DFT results

formula	case	method	remark	activation energy from the adsorbed state [eV]	saddle-point energy relative to the separated-reactant asymptote [eV]	reverse activation energy relative to the adsorbed products [eV]
α-cristobalite SiO2(101) with 4.9 single silanols per nm²	etch step (*O)3Si(CH3) + HF(g) + H2O(g) → (*O)3SiF + CH4(g) + H2O(g) (HF replacing CH3, with H2O as the proton's relay), 1.63 nm² cell	HSE06-D3(BJ)//r2SCAN+rVV10 with a ωB97M-V cluster correction	r2SCAN+rVV10 missed its lab check on barriers; a higher saddle may lie on the way; a lower path may exist; other bonds change too	2.23	0.97	2.76